Computed values

| Formula | Case | Theory | Remark | Result |
|---|---|---|---|---|
| pristine W(110) | one impact of a neutral 50 eV Ar atom, incident along the normal, on a line that passes 0.87 Å from W at the top and 0.84 Å from W 2.1 Å below the top, slab at 0 K | r2SCAN molecular dynamics | not checked against measurements; one trajectory, not a mean | final count N_broken of broken slab bonds 0.00 |
| free sheet of graphene | one impact of a neutral 25 eV Ar atom, incident along the normal, on a line that passes 1.10 Å from C at the top and 1.11 Å from C at the top, slab at 0 K | r2SCAN molecular dynamics | not checked against measurements; one trajectory, not a mean | final count N_broken of broken slab bonds 0.00 |
| bare Pt(111) | one impact of a neutral 6.8 eV Xe atom, incident at 45° from the normal, on a line that passes 0.88 Å from Pt at the top and 1.29 Å from Pt at the top, slab at 0 K | r2SCAN molecular dynamics | not checked against measurements; one trajectory, not a mean | final count N_broken of broken slab bonds 0.00 |
| bare Cu(111) | one impact of a neutral 25 eV Ar atom, incident along the normal, on a line that passes 0.71 Å from Cu at the top and 1.90 Å from Cu at the top, slab at 0 K | r2SCAN molecular dynamics | not checked against measurements; one trajectory, not a mean | final count N_broken of broken slab bonds 0.00 |
| Si(100)-2×1 fully covered by F-Si-Si-F dimers | one impact of a neutral 15 eV Ar atom, incident along the normal, on a line that passes 1.31 Å from Si 2.5 Å below the top and 0.63 Å from Si 3.9 Å below the top, slab at 0 K | r2SCAN molecular dynamics | not checked against measurements; one trajectory, not a mean | final count N_broken of broken slab bonds 0.00 |
| fluorinated (1̄11) facet of m-HfO₂ carrying 18.3 F per nm² | one impact of a neutral 25 eV Ar atom, incident along the normal, aimed at a point 0.1 Å from the highest Hf atom, on a line that passes 0.54 Å from F 1.8 Å above the top and 0.10 Å from Hf at the top, slab at 0 K | r2SCAN molecular dynamics | not checked against measurements; one trajectory, not a mean | number of the slab's bonds left broken (between the atoms that remain, after relaxing) 7; number of new bonds in the slab (between the atoms that remain, after relaxing) 5 |